Computed values

PbHg2SSe2 in Cmc21
functional: PBEsol
hole mass (harmonic mean over directions): 0.738 m_e

carbon dioxide-III, at 2 GPa
functional: rVV10
remark: doubtful: two programs disagree under rVV10
hole mass (harmonic mean over directions): 2.545 m_e

monoclinic Sn3Si2GeN8 in Cm
functional: MVS
hole mass (harmonic mean over directions): 0.720 m_e

cubic C4H12Br4FeP in F-43m, at 0.5 GPa
functional: r2SCAN+D3(BJ)
hole mass (harmonic mean over directions): 1.070 m_e
largest spin moment on one atom: 3.851 μB

tetragonal Cs2NiCl5 in P4/mmm
functional: HSE06
hole mass (harmonic mean over directions): 1.447 m_e
shear modulus (Hill average): 7.33 GPa
Young's modulus (Hill average): 18.21 GPa
highest zone-centre vibration of the computed cell: 352.1 cm⁻¹
largest spin moment on one atom: 1.014 μB
Poisson's ratio (Hill average): 0.243

hexagonal ScInS2 in P6_3/mmc, (10-10)-plane biaxial strain: +1%, cell clamped out of plane
functional: LDA
hole mass (harmonic mean over directions): 0.294 m_e

eriochalcite (H4CuO2Cl2), at 5 GPa
functional: r2SCAN+D3(BJ)
remark: doubtful
hole mass (harmonic mean over directions): 3.140 m_e

monoclinic GaAl6NAs6 in Cm
functional: r2SCAN
hole mass (harmonic mean over directions): 0.371 m_e